Computed values

| Crystal | Symmetry | Functional | ΔE_f [eV atom⁻¹] | expt. |
|---|---|---|---|---|
| Mg3Sc | Amm2, #38 | r2SCAN | 0.0 | - |
| CsAlO2 | Fd-3m | r2SCAN | -2.8 | - |
| Ba2ScO5B | Ima2, #46 | r2SCAN | -3.2 | - |
| Pt2YbSi2 | I4/mmm, #139 | r2SCAN | -1.0 | - |
| NbTiC2 | R-3m, #166 | r2SCAN | -0.8 | - |
| Cs2Ag2SnS4 | P42/mcm | r2SCAN | -0.8 | - |
| CdCl2 | I-42d | r2SCAN+rVV10 | -1.3 | CdCl2 (R-3m): formation enthalpy -93 kcal/mol (291 K) |
| Rh2CuTlSe4 | R3m, #160 | r2SCAN+rVV10 | -0.4 | - |
| Er4Cu(C2O4)2(HPO3)4(OH)·7H2O | P1 | r2SCAN | -1.8 | - |
| ZnNi3N | Pm-3m, #221 | r2SCAN | -0.2 | - |
| Ir3Te2Se6 | R-3 | r2SCAN | -0.3 | - |
| CdCsSbSe3 | P21/c, #14 | r2SCAN+rVV10 | -0.8 | - |